DFT results

rhombohedral Ni3S2 | DFT-r2SCAN | G-modulus 62 GPa | Young modulus 162 GPa
monoclinic ZrSr3Si2O9 in #14 | DFT-r2SCAN | G-modulus 53 GPa | Young modulus 136 GPa
CaAl2O4 in R-3m | DFT-r2SCAN | G-modulus 70 GPa | Young modulus 182 GPa
hexagonal Fe4PaB in #191 | DFT-r2SCAN | G-modulus 73 GPa | Young modulus 191 GPa
orthorhombic Al3AgAs2S2 in #26 | DFT-r2SCAN | G-modulus 29 GPa | Young modulus 76 GPa
CsCl-type CsBr in #221 | r2SCAN+rVV10 | G-modulus 11 GPa | Young modulus 28 GPa [experimental value: shear modulus = 9 GPa (polycrystal, 260 K, Hill average computed from single-crystal elastic constants), Young's modulus = 22 GPa]
tetragonal Tc3Si in #86 | DFT-PBEsol | G-modulus 102 GPa | Young modulus 274 GPa
tetragonal La3O4I in #123 | DFT-r2SCAN | G-modulus 28.4 GPa | Young modulus 73.1 GPa
hexagonal Co3ThSi2 in #191 | DFT-r2SCAN | G-modulus 82 GPa | Young modulus 212 GPa
tetragonal Au4Ag4As in #139 | DFT-r2SCAN | G-modulus 21 GPa | Young modulus 59 GPa
tetragonal GaNaSi in #129 | DFT-r2SCAN | G-modulus 20 GPa | Young modulus 51 GPa
orthorhombic Cd2HgSe2S in #36 | r2SCAN+rVV10 | G-modulus 14 GPa | Young modulus 38 GPa
K15BaO(CN2)7(OH) in Cm | r2SCAN+rVV10 | G-modulus 14 GPa | Young modulus 37 GPa
monoclinic InPt in #12 | DFT-r2SCAN | G-modulus 48 GPa | Young modulus 130 GPa
Ti8Al2Sn3N4 in Pm | DFT-r2SCAN | G-modulus 99 GPa | Young modulus 245 GPa
tetragonal MgLiNaSiTe4 in #82 | r2SCAN+rVV10 | G-modulus 8 GPa | Young modulus 21 GPa
triclinic Nb3Ti8SbO26 in #1 | DFT-r2SCAN | G-modulus 86 GPa | Young modulus 217 GPa
cubic NiP3 in #204 | DFT-r2SCAN | G-modulus 85 GPa | Young modulus 209 GPa
Mg3AlTe4 in P2/m | DFT-r2SCAN | G-modulus 11 GPa | Young modulus 29 GPa
triclinic Ca4Ni3VP8O28 in #1 | r2SCAN+U | G-modulus 49 GPa | Young modulus 122 GPa
LiMgTeBr in Pca21 | r2SCAN+rVV10 | G-modulus 8 GPa | Young modulus 23 GPa
Mg6ZnAlSbTe7 in Pma2 | r2SCAN+rVV10 | G-modulus 16 GPa | Young modulus 42 GPa
triclinic V2MgO6 in #2 | r2SCAN+U | G-modulus 10 GPa | Young modulus 27 GPa
orthorhombic Pd3ScY2 in #63 | DFT-r2SCAN | G-modulus 29 GPa | Young modulus 79 GPa
orthorhombic SnYGe in #63 | DFT-r2SCAN | G-modulus 45 GPa | Young modulus 111 GPa
Cu3S4 in Fd-3m | DFT-r2SCAN | G-modulus 22 GPa | Young modulus 62 GPa
monoclinic BeCs2SiTe4 in #5 | r2SCAN+rVV10 | G-modulus 7 GPa | Young modulus 18 GPa
ScSbO4 in Pnc2 | r2SCAN+rVV10 | G-modulus 86 GPa | Young modulus 224 GPa
triclinic Al4In4NiMgF30 in #2 | r2SCAN+rVV10 | G-modulus 38 GPa | Young modulus 88 GPa
trigonal CoFe2 in #164 | DFT-r2SCAN | G-modulus 113 GPa | Young modulus 286 GPa
rhombohedral MgCs4I6 in #167 | DFT-r2SCAN | G-modulus 6 GPa | Young modulus 15 GPa
orthorhombic Y2SeS2 in #71 | r2SCAN+rVV10 | G-modulus 28 GPa | Young modulus 72 GPa